Within r2SCAN, CoPt₆Zn (P4/mmm) is found to have an ωp of 5.83 eV, a root-mean-square Fermi velocity of 4.97 ×10⁵ m/s, a λ × ρ0 of 7.76 ×10⁻¹⁶ Ω m², a minimum plasma frequency of 5.36 eV, a maximum Drude plasma frequency of 6.05 eV and a resistivity × MFP along the best axis of 7.24 ×10⁻¹⁶ Ω m².
AgAuTe (F4̄3m) was studied in r2SCAN, where its ωp equals 0.46 eV, its root-mean-square Fermi velocity equals 2.25 ×10⁵ m/s and its λ × ρ0 equals 584 ×10⁻¹⁶ Ω m².
Ba₂GaBiAs (P2₁/m) was studied in r2SCAN+rVV10, where its ωp equals 2.62 eV, its root-mean-square Fermi velocity equals 4.68 ×10⁵ m/s, its λ × ρ0 equals 36.2 ×10⁻¹⁶ Ω m², its minimum plasma frequency equals 0.77 eV, its maximum Drude plasma frequency equals 4.27 eV and its resistivity × MFP along the best axis equals 14.1 ×10⁻¹⁶ Ω m².
KCuMnBr₅ (C2/c) was studied in r2SCAN+U+rVV10, where its ωp equals 0.31 eV, its root-mean-square Fermi velocity equals 1.38 ×10⁵ m/s, its λ × ρ0 equals 786 ×10⁻¹⁶ Ω m², its minimum plasma frequency equals 0.17 eV, its maximum Drude plasma frequency equals 0.44 eV and its resistivity × MFP along the best axis equals 428 ×10⁻¹⁶ Ω m².
Within r2SCAN, Ti₃ZnIn (C2/m) is found to have an ωp of 1.50 eV, a root-mean-square Fermi velocity of 1.56 ×10⁵ m/s, a λ × ρ0 of 36.8 ×10⁻¹⁶ Ω m², a minimum plasma frequency of 1.09 eV, a maximum Drude plasma frequency of 2.00 eV and a resistivity × MFP along the best axis of 21.8 ×10⁻¹⁶ Ω m².
Within r2SCAN, Nb₃CrB₇ (Cmcm) is found to have an ωp of 3.56 eV, a root-mean-square Fermi velocity of 4.03 ×10⁵ m/s, a λ × ρ0 of 17.1 ×10⁻¹⁶ Ω m², a minimum plasma frequency of 3.39 eV, a maximum Drude plasma frequency of 3.75 eV and a resistivity × MFP along the best axis of 15.3 ×10⁻¹⁶ Ω m².
Ca2AgOsO6 (R3) was studied in r2SCAN, where its ωp equals 0.52 eV, its root-mean-square Fermi velocity equals 0.66 ×10⁵ m/s, its λ × ρ0 equals 131 ×10⁻¹⁶ Ω m², its minimum plasma frequency equals 0.47 eV, its maximum Drude plasma frequency equals 0.60 eV and its resistivity × MFP along the best axis equals 108 ×10⁻¹⁶ Ω m².
Within r2SCAN, HfRhSi (Pnma) is found to have an ωp of 2.96 eV, a root-mean-square Fermi velocity of 2.87 ×10⁵ m/s, a λ × ρ0 of 16.7 ×10⁻¹⁶ Ω m², a minimum plasma frequency of 2.59 eV, a maximum Drude plasma frequency of 3.24 eV and a resistivity × MFP along the best axis of 14.4 ×10⁻¹⁶ Ω m².
Within r2SCAN, LaYPdPt (Amm2) is found to have an ωp of 4.43 eV, a root-mean-square Fermi velocity of 5.34 ×10⁵ m/s, a λ × ρ0 of 13.9 ×10⁻¹⁶ Ω m², a minimum plasma frequency of 3.50 eV, a maximum Drude plasma frequency of 5.04 eV and a resistivity × MFP along the best axis of 11.1 ×10⁻¹⁶ Ω m².
C₁₆H₈Br₆IS₁₂ (P1̄) was studied in r2SCAN+rVV10, where its ωp equals 0.77 eV, its root-mean-square Fermi velocity equals 1.79 ×10⁵ m/s, its λ × ρ0 equals 157 ×10⁻¹⁶ Ω m², its minimum plasma frequency equals 0.05 eV, its maximum Drude plasma frequency equals 1.22 eV and its resistivity × MFP along the best axis equals 66.2 ×10⁻¹⁶ Ω m².
Within r2SCAN, Y₂ScPt₉ (P4/mmm) is found to have an ωp of 4.51 eV, a root-mean-square Fermi velocity of 4.14 ×10⁵ m/s, a λ × ρ0 of 11.6 ×10⁻¹⁶ Ω m², a minimum plasma frequency of 4.22 eV, a maximum Drude plasma frequency of 4.65 eV and a resistivity × MFP along the best axis of 11.0 ×10⁻¹⁶ Ω m².
Ti₄W₂Ge₃C₃ (C2/c) was studied in r2SCAN, where its ωp equals 3.67 eV, its root-mean-square Fermi velocity equals 3.75 ×10⁵ m/s, its λ × ρ0 equals 15.1 ×10⁻¹⁶ Ω m², its minimum plasma frequency equals 2.30 eV, its maximum Drude plasma frequency equals 4.37 eV and its resistivity × MFP along the best axis equals 10.6 ×10⁻¹⁶ Ω m².